Computed values

At the rVV10 level, the neutral Zr vacancy in CuZrBr6 [C2] (supercell size: 32 atoms, reference: pure elements) shows a ΔEf of 8.58 eV.
At the HSE level, a neutral Sb-on-Zr antisite in HfZrSbAs [P-6m2] (supercell size: 32 atoms, reference: pure elements) (remark: doubtful: it includes the strain energy of another functional's geometry) shows a ΔEf of 3.90 eV.
At the GGA-PBEsol level, a neutral Ga vacancy (site 1 of 3) in Ga2AlN3 [P-4m2] (48-atom cell, from the pure elements) (remark: doubtful: the cell, or its vacuum, may be too small for this result) shows a ΔEf of 6.80 eV.
At the GGA-PBEsol level, a neutral As-on-Nb antisite in BaNbAs [P4/nmm] (24-atom cell, from the pure elements) shows a ΔEf of 0.43 eV.
According to BEEF-vdW, a neutral Rh-on-Mg antisite in MgRh2PdB [P4/mmm] (supercell size: 30 atoms, reference: pure elements) (remark: doubtful: it includes the strain energy of another functional's geometry) has a ΔEf of 2.42 eV.
At the HSE level, a neutral Ga-on-Ag antisite in AgInGa2 [P4/mmm] (supercell size: 32 atoms, reference: pure elements) (remark: doubtful: it includes the strain energy of another functional's geometry) shows a ΔEf of 0.05 eV.
According to HSE, a neutral He interstitial in ZrWGe [Pnma] (24-atom cell, from the pure elements) (remark: doubtful: it includes the strain energy of another functional's geometry) has a ΔEf of 4.35 eV.
According to GGA-PBEsol, the neutral C vacancy (site 2 of 3) in Ti4VAl2C3 [R3m] (supercell size: 40 atoms, reference: pure elements) has a ΔEf of 2.30 eV.
According to GGA-PBEsol, a neutral Ge vacancy (5-fold site) in Ir5Ge7 [I4mm] (36-atom cell, Ge-rich) has a ΔEf of 2.72 eV.
At the PET-OMat-S (machine-learned potential) level, the neutral Mg vacancy (site 1 of 3) in Mg3TaIr4 [P4/mmm] (supercell size: 32 atoms, reference: pure elements) shows a ΔEf of 3.34 eV.
At the rVV10 level, a neutral F interstitial defect in Hf2ZrTiSe8 [P3m1] (supercell size: 36 atoms, reference: pure elements) shows a ΔEf of -1.85 eV.
At the HSE level, the neutral Co vacancy in YCo2Si2 [I4/mmm] (supercell size: 25 atoms, reference: pure elements) (remark: doubtful: it includes the strain energy of another functional's geometry) shows a ΔEf of 1.74 eV.
At the GGA-PBEsol level, a neutral Au vacancy in NbAuAl [I4mm] (27-atom cell, from the pure elements) shows a ΔEf of 1.31 eV.
At the GGA-PBEsol level, a neutral In-on-Mn antisite in V6MnIn [Pm-3] (supercell size: 32 atoms, reference: pure elements) shows a ΔEf of 0.59 eV.
According to HSE, the neutral S vacancy (site 2 of 5) in CdZn5S5Se [Cm] (supercell size: 36 atoms, reference: pure elements) (remark: doubtful: it includes the strain energy of another functional's geometry) has a ΔEf of 3.69 eV.
At the r²SCAN level, a neutral Pd-on-Zn antisite (site 3 of 3) in La2PdZn4Ga3 [P-4m2] (supercell size: 30 atoms, reference: pure elements) shows a ΔEf of -0.34 eV.
At the HSE level, a neutral Zn vacancy (site 3 of 3) in La2AgZn4Ge3 [P-4m2] (30-atom cell, from the pure elements) (remark: doubtful: it includes the strain energy of another functional's geometry) shows a ΔEf of 0.62 eV.
According to r²SCAN, the neutral Co vacancy (site 3 of 4) in TiMoCo6 [Pmm2] (supercell size: 32 atoms, reference: pure elements) (remark: doubtful) has a ΔEf of 1.74 eV.
At the r²SCAN+rVV10 level, the neutral N vacancy (next to 4 In) in In4Al2N5As [Cm] (supercell size: 36 atoms, reference: pure elements) shows a ΔEf of 1.86 eV.
According to HSE, the neutral O vacancy (next to 3 Al) in In3AlO6 [P-6m2] (supercell size: 30 atoms, reference: pure elements) (remark: doubtful: it includes the strain energy of another functional's geometry) has a ΔEf of 5.99 eV.
According to PET-MAD-S 1.6 (machine-learned potential), a neutral Nb interstitial in Fr2NbF6 [P-3m1] (27-atom cell, from the pure elements) has a ΔEf of 4.98 eV.
At the SevenNet-l3i5 (machine-learned potential) level, the neutral Cu vacancy (site 1 of 3) in Rh3Cu5 [R-3m] (32-atom supercell, Cu-rich conditions) shows a ΔEf of 1.15 eV.
According to MACE-MPA-0 (machine-learned potential), a neutral Ti vacancy (6-fold site) in Ti2Te3 [R-3] (30-atom cell, Te-rich) has a ΔEf of -0.27 eV.
According to PET-OMat-S (machine-learned potential), the neutral Co vacancy (8-fold site) in CrCo4Ga3 [P4/mmm] (supercell size: 32 atoms, reference: pure elements) has a ΔEf of 0.45 eV.
According to GGA-PBEsol, the neutral Pd vacancy (site 4 of 4) in TiMoPd6 [Pmm2] (supercell size: 32 atoms, reference: pure elements) has a ΔEf of 2.25 eV.
According to mBEEF, a neutral P-on-Pt antisite (site 3 of 3) in Pt8In2P [P4/mmm] (33-atom cell, from the pure elements) (remark: doubtful: it includes the strain energy of another functional's geometry) has a ΔEf of 1.66 eV.
According to r²SCAN+SOC, a neutral In-on-Al antisite (site 4 of 4) in In2Al2N3Sb [Pm] (supercell size: 32 atoms, reference: pure elements) (remark: doubtful: it includes the strain energy of another functional's geometry) has a ΔEf of 2.41 eV.
According to HSE, a neutral Sb-on-As antisite (site 2 of 2) in In8PAs6Sb [Fmm2] (supercell size: 32 atoms, reference: pure elements) (remark: doubtful: it includes the strain energy of another functional's geometry) has a ΔEf of 0.44 eV.
At the MACE-MPA-0 (machine-learned potential) level, the neutral N vacancy in SnGe2N4 [I-42d] (supercell size: 28 atoms, reference: pure elements) shows a ΔEf of 1.05 eV.
According to r²SCAN, a neutral Zn-on-Ta antisite in Ta2FeIr2NiZn2 [P-4m2] (32-atom cell, from the pure elements) (remark: doubtful: it includes the strain energy of another functional's geometry) has a ΔEf of 0.09 eV.
According to MACE-MPA-0 (machine-learned potential), a neutral Au-on-In antisite in AuIn [P21/m] (24-atom supercell, Au-rich conditions) has a ΔEf of 0.14 eV.
According to r²SCAN, the neutral Al vacancy (site 4 of 5) in ZnGa3Al12 [P4/mmm] (supercell size: 32 atoms, reference: pure elements) (remark: doubtful) has a ΔEf of 0.25 eV.